[PBEsol + Landauer transport] Co at the Σ9 (114)[1-10] symmetric tilt grain boundary in bcc W, substituting for W, 4.69 solute atoms per nm² (remark: the same calculation in r2SCAN missed its lab check on pure metals' clean boundaries; what a magnetic solute adds depends strongly on the functional; the functionals differ on the solute's moment; may not be converged; its magnetic state is unsure): specific resistance added to the clean boundary's = 0.39 fΩ m², specific resistance = 1.61 fΩ m², mean electron reflection probability = 60.5 %, Landauer conductance per area = 0.3754 ×10¹⁵ S/m²
[LAK + Landauer transport] C at the (10-13)[1-210] symmetric tilt grain boundary in hcp Ru, interstitial, 1.5 solute atoms per nm² (remark: the same calculation in r2SCAN missed its lab check on pure metals' clean boundaries; may not be converged): specific resistance added to the clean boundary's = 0.008 fΩ m², specific resistance = 0.327 fΩ m², mean electron reflection probability = 36.6 %, Landauer conductance per area = 1.122 ×10¹⁵ S/m²
[r²SCAN + Landauer transport] Σ3 (112) symmetric tilt grain boundary about the [1-10] axis in CsCl-type RuAl, with Mo substituting for Al, 2.29 at/nm² of solute (remark: this method missed its lab check on pure metals' clean boundaries; may not be converged): specific resistance added to the clean boundary's = 0.165 fΩ m², specific resistance = 0.820 fΩ m², mean electron reflection probability = 52.9 %, Landauer conductance per area = 0.6447 ×10¹⁵ S/m²
[PBEsol + Landauer transport] interstitial O at the (211) twin boundary in θ-CuAl2, 1.36 at/nm² of solute (remark: the same calculation in r2SCAN missed its lab check on pure metals' clean boundaries; may include another fault beside the boundary; may not be converged): specific resistance added to the clean boundary's = 0.055 fΩ m², specific resistance = 0.922 fΩ m², mean electron reflection probability = 47.6 %, Landauer conductance per area = 0.5167 ×10¹⁵ S/m²
[LAK + Landauer transport] S at the Σ = 9 (114)[1-10] symmetric tilt grain boundary in bcc Mo, interstitial occupancy, solute areal density of 2.37×10¹⁴ cm⁻² (remark: the same calculation in r2SCAN missed its lab check on pure metals' clean boundaries; may not be converged): specific resistance added to the clean boundary's = 0.14 fΩ m², specific resistance = 1.10 fΩ m², mean electron reflection probability = 56.5 %, Landauer conductance per area = 0.5145 ×10¹⁵ S/m²
[r²SCAN + Landauer transport] S at the Σ3 (112)[1-10] symmetric tilt grain boundary in fcc Cu, substituting for Cu, 3.19 solute atoms per nm² (remark: this method missed its lab check on pure metals' clean boundaries; the solute changed the boundary's structure; may not be converged): specific resistance added to the clean boundary's = 0.427 fΩ m², specific resistance = 0.532 fΩ m², mean electron reflection probability = 37.5 %, Landauer conductance per area = 0.7048 ×10¹⁵ S/m²
[r²SCAN + Landauer transport] Ag substituting for Ni at the Σ3 (112)[1-10] symmetric tilt grain boundary in CsCl-type NiAl, 1.24 solute atoms per nm² (remark: this method missed its lab check on pure metals' clean boundaries; may not be converged): specific resistance added to the clean boundary's = 0.004 fΩ m², specific resistance = 0.295 fΩ m², mean electron reflection probability = 23.6 %, Landauer conductance per area = 0.8003 ×10¹⁵ S/m²
[LAK + Landauer transport] Σ5 (210)[001] symmetric tilt grain boundary in L1_2-type Al3Sc doped with interstitial boron, 2.68 at/nm² of solute (remark: the same calculation in r2SCAN missed its lab check on pure metals' clean boundaries; the solute changed the boundary's structure; may not be converged): specific resistance added to the clean boundary's = 0.48 fΩ m², specific resistance = 2.05 fΩ m², mean electron reflection probability = 54.0 %, Landauer conductance per area = 0.2640 ×10¹⁵ S/m²
[LAK + Landauer transport] interstitial C at the asymmetric 52.2° grain boundary (3 -4 0)/(2 -11 10) (Σ75) in fcc Rh, site ranked 17 of 141 from the most stable by a learned potential, 0.92 solute atoms per nm² (remark: the same calculation in r2SCAN missed its lab check on pure metals' clean boundaries): specific resistance added to the clean boundary's = 0.010 fΩ m², specific resistance = 0.412 fΩ m², mean electron reflection probability (incident from the (3 -4 0) grain) = 49.3 %, mean electron reflection probability (incident from the (2 -11 10) grain) = 48.9 %, Landauer conductance per area = 1.192 ×10¹⁵ S/m²
[LAK + Landauer transport] interstitial B at the (011) twin boundary in MnP-type NiSi, 1.51 solute atoms per nm² (remark: the same calculation in r2SCAN missed its lab check on pure metals' clean boundaries; may not be converged): specific resistance added to the clean boundary's = 0.040 fΩ m², specific resistance = 1.93 fΩ m², mean electron reflection probability = 51.8 %, Landauer conductance per area = 0.2691 ×10¹⁵ S/m²
[r²SCAN + Landauer transport] asymmetric 61.9° (1 -5 5)/(-7 -1 1) Σ17 CSL boundary in CoSi2 (CaF2 structure) decorated with C interstitials, number 76 of 107 candidate sites, most stable first, ranked by a machine-learned force field, solute areal density 0.99 nm⁻² (remark: this method missed its lab check on pure metals' clean boundaries; may depend on the cell's size; may not be converged): specific resistance added to the clean boundary's = 0.1 fΩ m², specific resistance = 3.07 fΩ m², mean electron reflection probability (incident from the (1 -5 5) grain) = 71.1 %, mean electron reflection probability (incident from the (-7 -1 1) grain) = 70.8 %, Landauer conductance per area = 0.2314 ×10¹⁵ S/m²